Computed values

Ta4AlGeC2 (P-6m2) was studied in DFT-r2SCAN, where its zz component of the Al electric-field-gradient tensor in its principal axis system equals -4.09 ×10²¹ V/m², its (Vxx − Vyy)/Vzz at the Al site equals 0.00, its Al quadrupolar coupling constant CQ (absolute value) equals 14.5 MHz, its highest-frequency Al NQR line equals 4.35 MHz, its zz component of the Ge electric-field-gradient tensor in its principal axis system equals -12.5 ×10²¹ V/m² and its (Vxx − Vyy)/Vzz at the Ge site equals 0.00.

Zr2Ti2In3 (Cmmm) was studied in DFT-r2SCAN, where its zz component of the Zr electric-field-gradient tensor in its principal axis system equals 4.39 ×10²¹ V/m², its (Vxx − Vyy)/Vzz at the Zr site equals 0.36, its Zr quadrupolar coupling constant CQ (absolute value) equals 18.7 MHz, its highest-frequency Zr NQR line equals 5.47 MHz, its zz component of the Ti electric-field-gradient tensor in its principal axis system equals 1.35 ×10²¹ V/m² and its (Vxx − Vyy)/Vzz at the Ti site equals 0.26.

Pt7Ga (Fm-3m) was studied in DFT-r2SCAN, where its zz component of the Ga electric-field-gradient tensor in its principal axis system equals 0.00 ×10²¹ V/m².

EuAg2Zn3 (P6/mmm, no. 191) was studied in DFT-r2SCAN, where its zz component of the Eu electric-field-gradient tensor in its principal axis system equals 7.44 ×10²¹ V/m², its (Vxx − Vyy)/Vzz at the Eu site equals 0.00, its Eu quadrupolar coupling constant CQ (absolute value) equals 162 MHz, its highest-frequency Eu NQR line equals 48.7 MHz, its zz component of the Ag electric-field-gradient tensor in its principal axis system equals -6.35 ×10²¹ V/m² and its (Vxx − Vyy)/Vzz at the Ag site equals 0.00.

Within r2SCAN+U+rVV10, Tl2CuCdCl6 (I4/m, no. 87) is found to have a zz component of the Tl electric-field-gradient tensor in its principal axis system of -3.18 ×10²¹ V/m², a (Vxx − Vyy)/Vzz at the Tl site of 0.01, a zz component of the Cu electric-field-gradient tensor in its principal axis system of -14.0 ×10²¹ V/m², a (Vxx − Vyy)/Vzz at the Cu site of 0.00, a Cu quadrupolar coupling constant CQ (absolute value) of 74.4 MHz and a highest-frequency Cu NQR line of 37.2 MHz.

Within r2SCAN+rVV10, Ag3RuBr6Cl2 (C2/m) is found to have a zz component of the Ru electric-field-gradient tensor in its principal axis system of -9.03 ×10²¹ V/m², a (Vxx − Vyy)/Vzz at the Ru site of 0.36, a Ru quadrupolar coupling constant CQ (absolute value) of 100 MHz, a highest-frequency Ru NQR line of 29.4 MHz, a zz component of the Cl electric-field-gradient tensor in its principal axis system of -13.8 ×10²¹ V/m² and a (Vxx − Vyy)/Vzz at the Cl site of 0.60.

Nb2V5Mo5 (C2/m) was studied in DFT-r2SCAN, where its zz component of the Nb electric-field-gradient tensor in its principal axis system equals 1.75 ×10²¹ V/m², its (Vxx − Vyy)/Vzz at the Nb site equals 0.83, its Nb quadrupolar coupling constant CQ (absolute value) equals 13.6 MHz and its highest-frequency Nb NQR line equals 2.13 MHz.

Within DFT-r2SCAN, Na3Y2InO6 (C2/m, no. 12) is found to have a zz component of the Y electric-field-gradient tensor in its principal axis system of 6.63 ×10²¹ V/m², a (Vxx − Vyy)/Vzz at the Y site of 0.02, a zz component of the In electric-field-gradient tensor in its principal axis system of 3.89 ×10²¹ V/m², a (Vxx − Vyy)/Vzz at the In site of 0.07, an In quadrupolar coupling constant CQ (absolute value) of 72.7 MHz and a highest-frequency In NQR line of 12.1 MHz.

Within r2SCAN+rVV10, Fr2PaI6 (Fm-3m) is found to have a zz component of the Fr electric-field-gradient tensor in its principal axis system of 0.00 ×10²¹ V/m², a zz component of the Pa electric-field-gradient tensor in its principal axis system of 0.00 ×10²¹ V/m², a zz component of the I electric-field-gradient tensor in its principal axis system of 6.73 ×10²¹ V/m², a (Vxx − Vyy)/Vzz at the I site of 0.00, an I quadrupolar coupling constant CQ (absolute value) of 112 MHz and a highest-frequency I NQR line of 33.6 MHz.

Within DFT-r2SCAN, CsPb2GaF8 (P-1, no. 2) is found to have a zz component of the Ga electric-field-gradient tensor in its principal axis system of 3.16 ×10²¹ V/m², a (Vxx − Vyy)/Vzz at the Ga site of 0.88, a Ga quadrupolar coupling constant CQ (absolute value) of 13.1 MHz and a highest-frequency Ga NQR line of 7.34 MHz.

MgRh3Ga2 (P6/mmm, no. 191) was studied in DFT-r2SCAN, where its zz component of the Ga electric-field-gradient tensor in its principal axis system equals -10.2 ×10²¹ V/m², its (Vxx − Vyy)/Vzz at the Ga site equals 0.00, its Ga quadrupolar coupling constant CQ (absolute value) equals 42.0 MHz and its highest-frequency Ga NQR line equals 21.0 MHz.

Within r2SCAN+U, Y2NiCoO6 (P21/c) is found to have a zz component of the Y electric-field-gradient tensor in its principal axis system of -6.55 ×10²¹ V/m², a (Vxx − Vyy)/Vzz at the Y site of 0.15, a zz component of the Ni electric-field-gradient tensor in its principal axis system of 1.75 ×10²¹ V/m², a (Vxx − Vyy)/Vzz at the Ni site of 1, a Ni quadrupolar coupling constant CQ (absolute value) of 6.86 MHz and a highest-frequency Ni NQR line of 3.96 MHz.